First-principles data

* Zn3(OH)2Se2 (Fdd2): r2SCAN+rVV10 volume 15.0 Å³/atom
* Ba2Sr2Cu2MgScO5TeSeF (P4/nmm): HSE06+D3 calculated least direct gap 2.67 eV, calculated band gap with spin-orbit coupling 2.50 eV, energy above competing phases 48 meV/atom